DFT results

the reaction CH3CH2CH2CH3* → CH3CH2CH2CH2* + H* on Ir(211) / rev-vdW-DF2 (remark: this method missed its lab check) / E$_{TS}$ − E$_{IS}$, with the adsorbed reactant as initial state: 0.32 eV / transition-state energy relative to the gas-phase reactant: -0.36 eV
gas-phase dissociation GeMeF2 → GeMeF + F / r2SCAN-D4//ωB97X-D3(BJ) (remark: not checked against measurements) / bond dissociation energy (BDE) at 0 K: 4.07 eV
amorphous InGaZnO$_4$ surface with OH at an areal density of 6.9 nm⁻², Cl atom (bonded to Ta; Cl-Ta 2.29 Å; one of 2 alike) of intact adsorbed TaCl5, at a coverage of 0.86/nm² / r2SCAN ΔSCF on r2SCAN+rVV10 geometries (remark: its lab check passed, but had no case like this; one small patch, and a learned potential made the glass; the surface is metastable, as it has a lower form; at best metastable, as a reacted form is lower; a bond of the surface opens) / Cl 2p3/2 binding energy (referenced to the vacuum level of the adsorbate-free surface, calibrated to one measured line): 203.97 eV
Zn/Hf co-substituted wurtzite AlN with cation-site fractions of 25% Zn and 25% Hf, zero external stress, random alloy modelled by one Al$_{24}$Zn$_{12}$Hf$_{12}$N$_{48}$ SQS / DFT-HSE06 (remark: this method missed its lab check) / calculated VBM–CBM gap (counting any defect levels): 3.0 eV
a-In–Ga–Zn–O with cation ratio In:Ga:Zn = 1:1:4, O atom (neighbours Ga at 1.90 Å (which has 4 O), Zn at 1.94 Å (4 O), Zn at 1.98 Å (3 O), Zn at 2.05 Å (3 O); 3.17 Å from the defect) at an O vacancy (charge 0; the missing O was bonded to 4 Zn; nearest metals Zn at 1.5 Å, Zn at 1.8 Å, Zn at 1.9 Å, Zn at 3.2 Å and Zn at 3.3 Å), convolved with a 1 eV broadening function, energies calibrated on the observed peak of ZnO / r2SCAN with a full core hole (remark: such values missed their lab check; a learned potential made the glass) / O K-edge XANES onset energy at σ = 0.25 Mb: 532.56 eV / center of gravity of the O K-edge absorption from 528 to 548 eV: 538.75 eV / X-ray absorption peak energy E$_p$ (O K edge, 1st of 4 peaks): 534.2 eV / O K-edge XAS peak position (peak 2 of 4): 536.7 eV / oxygen K-edge NEXAFS peak position (3rd peak out of 4): 538.6 eV / oxygen K-edge absorption peak energy (4th of 4 peaks): 545.0 eV
hydroxylated α-cristobalite SiO$_2$(101) (single silanols, 4.9 OH/nm²), band of the O-H stretch of weakly hydrogen-bonded OH bonded to Si (one mode per cell) at the reacting site before the step O-H* + Si(nPr)Cl3 → O-Si(nPr)Cl2* + HCl, 1.6 nm² supercell / DFT-PBEsol / mean length of the bonds involved in the stretch: 0.985 Å
the reaction Al(iPr-amd)I* → AlI* + iPr-amd* on Al-terminated θ-CuAl2(001), iPr-amd: N,N'-diisopropylacetamidinate / optB88-vdW//rev-vdW-DF2 (remark: the same calculation in rev-vdW-DF2 missed its lab check) / E$_{TS}$ − E$_{IS}$, with the adsorbed reactant as initial state: 0.58 eV
TiN(001)/m-HfO$_2$(010)/TiN(001) stack with 3.7 excess O nm⁻² and an interstitial H, at interface 1, 2.2 Å away from the last atomic plane of the electrode, 9.4×10¹³ cm⁻² / DFT-r2SCAN (remark: one site in one model; not checked against measurements) / defect formation energy for electrons exchanged with the electrode Fermi level, with respect to H$_2$ molecules: 0.07 eV